Co3Th7 in P63mc was studied in r²SCAN, where its average Bader charge of Th equals 0.67 e and its average Bader charge of Co equals -1.55 e. Within r²SCAN+U, C16H12N4O22Rb2U in P-1 is found to have an average Bader charge of Rb of 0.92 e, an average Bader charge of U of 3.10 e, an average Bader charge of C of 1.20 e, an average Bader charge of O of -1.22 e, an average Bader charge of N of -1.28 e and an average Bader charge of H of 0.65 e. Within r²SCAN, Sr2NiPt4Ge3 in P-4m2 is found to have an average Bader charge of Sr of 1.43 e, an average Bader charge of Ni of 0.16 e, an average Bader charge of Pt of -1.00 e and an average Bader charge of Ge of 0.33 e. Within r²SCAN, Zn2PbBaF8 in I-4 is found to have an average Bader charge of Ba of 1.74 e, an average Bader charge of Pb of 1.65 e, an average Bader charge of Zn of 1.48 e and an average Bader charge of F of -0.79 e. BiCeK2Se4 in P2/m was studied in r²SCAN+rVV10, where its average Bader charge of K equals 0.80 e, its average Bader charge of Ce equals 1.81 e, its average Bader charge of Bi equals 1.20 e and its average Bader charge of Se equals -1.15 e. Within r²SCAN, AlInAuCa in Cmc21 is found to have an average Bader charge of Ca of 1.38 e, an average Bader charge of Au of -2.16 e, an average Bader charge of In of -0.18 e and an average Bader charge of Al of 0.96 e. ScTi3Sn2C2 in P3m1 was studied in r²SCAN, where its average Bader charge of Sc equals 1.55 e, its average Bader charge of Ti equals 1.51 e, its average Bader charge of Sn equals -0.91 e and its average Bader charge of C equals -2.13 e. Within r²SCAN+U+rVV10, MnLi2I4 in I-42m is found to have an average Bader charge of Li of 0.90 e, an average Bader charge of Mn of 1.14 e and an average Bader charge of I of -0.73 e. Na2Si3O7·H2O in P21/c was studied in r²SCAN, where its average Bader charge of Na equals 0.89 e, its average Bader charge of H equals 0.61 e, its average Bader charge of Si equals 3.34 e and its average Bader charge of O equals -1.63 e. LaNi4Ir in Cmmm was studied in r²SCAN, where its average Bader charge of La equals 1.53 e, its average Bader charge of Ni equals -0.16 e and its average Bader charge of Ir equals -0.90 e. La2CS in R-3m was studied in r²SCAN, where its average Bader charge of La equals 1.72 e, its average Bader charge of C equals -2.04 e and its average Bader charge of S equals -1.39 e. Within r²SCAN+rVV10, C16H12AgClN2O4S in P-1 is found to have an average Bader charge of Ag of 0.66 e, an average Bader charge of C of 0.11 e, an average Bader charge of O of -1.04 e, an average Bader charge of N of -1.32 e, an average Bader charge of H of 0.09 e and an average Bader charge of S of 0.01 e. Within r²SCAN+U+rVV10, MgCo2Cl6 in C2/m is found to have an average Bader charge of Mg of 1.74 e, an average Bader charge of Co of 1.24 e and an average Bader charge of Cl of -0.70 e. Ba(OH)Br in P63mc was studied in r²SCAN, where its average Bader charge of Ba equals 1.60 e, its average Bader charge of O equals -1.35 e, its average Bader charge of H equals 0.54 e and its average Bader charge of Br equals -0.80 e. Li6Be3B4O12 in P-1 was studied in r²SCAN, where its average Bader charge of Li equals 0.90 e, its average Bader charge of Be equals 1.76 e, its average Bader charge of B equals 2.42 e and its average Bader charge of O equals -1.70 e. Within r²SCAN+U, Na4NiRuO6 in C2 is found to have an average Bader charge of Na of 0.86 e, an average Bader charge of Ni of 1.39 e, an average Bader charge of Ru of 2.08 e and an average Bader charge of O of -1.15 e. Within r²SCAN, Rh2Zr2La in I4/mmm is found to have an average Bader charge of La of 1.35 e, an average Bader charge of Zr of 1.27 e and an average Bader charge of Rh of -1.95 e. Within r²SCAN, Ni2Rh2IrPt2 in C2/m is found to have an average Bader charge of Ni of 0.34 e, an average Bader charge of Rh of 0.06 e, an average Bader charge of Ir of -0.22 e and an average Bader charge of Pt of -0.29 e. Within r²SCAN, Ba6IrGa in Pm is found to have an average Bader charge of Ba of 0.43 e, an average Bader charge of Ir of -1.89 e and an average Bader charge of Ga of -0.70 e. Within r²SCAN+rVV10, MFM-300(V(IV)) (C16H6O10V2) is found to have an average Bader charge of V of 2.23 e, an average Bader charge of H of 0.09 e, an average Bader charge of C of 0.42 e and an average Bader charge of O of -1.17 e. Within r²SCAN+rVV10, C12H9Cl4NO in P-1 is found to have an average Bader charge of C of 0.12 e, an average Bader charge of H of 0.22 e, an average Bader charge of O of -1.23 e, an average Bader charge of N of -1.22 e and an average Bader charge of Cl of -0.23 e. PuSe2Cl4 in P-1 was studied in r²SCAN+rVV10, where its average Bader charge of Pu equals 2.15 e, its average Bader charge of Se equals 0.18 e and its average Bader charge of Cl equals -0.63 e. Sc2RhPd5 in Pbam was studied in r²SCAN, where its average Bader charge of Sc equals 1.65 e, its average Bader charge of Rh equals -0.57 e and its average Bader charge of Pd equals -0.54 e. Within r²SCAN, Sn2AlSc2 in Immm is found to have an average Bader charge of Sc of 1.45 e, an average Bader charge of Al of 0.39 e and an average Bader charge of Sn of -1.65 e. Tl2PbBr4 in Pbam was studied in r²SCAN+rVV10, where its average Bader charge of Tl equals 0.69 e, its average Bader charge of Pb equals 1.20 e and its average Bader charge of Br equals -0.65 e. CoPbRb2F6 in C2/m was studied in r²SCAN+U, where its average Bader charge of Rb equals 0.91 e, its average Bader charge of Pb equals 1.58 e, its average Bader charge of Co equals 1.54 e and its average Bader charge of F equals -0.82 e. Within r²SCAN, La2RhPd3As4 in P-4m2 is found to have an average Bader charge of La of 1.64 e, an average Bader charge of Rh of -0.45 e, an average Bader charge of Pd of -0.45 e and an average Bader charge of As of -0.37 e. Li2BeCl4 in Pnma was studied in r²SCAN, where its average Bader charge of Li equals 0.92 e, its average Bader charge of Be equals 1.72 e and its average Bader charge of Cl equals -0.89 e. GaY5Si2 in I4/mcm was studied in r²SCAN, where its average Bader charge of Y equals 1.38 e, its average Bader charge of Ga equals -2.58 e and its average Bader charge of Si equals -2.12 e. Rb3InBr4 in I4/mmm was studied in r²SCAN+rVV10, where its average Bader charge of Rb equals 0.83 e, its average Bader charge of In equals 0.71 e and its average Bader charge of Br equals -0.80 e. CaNpTiO6 in P-31c was studied in r²SCAN+U, where its average Bader charge of Ca equals 1.67 e, its average Bader charge of Np equals 2.82 e, its average Bader charge of Ti equals 2.36 e and its average Bader charge of O equals -1.14 e. Within r²SCAN+rVV10, BiIn2As in I-42d is found to have an average Bader charge of In of 0.63 e, an average Bader charge of Bi of -0.45 e and an average Bader charge of As of -0.81 e.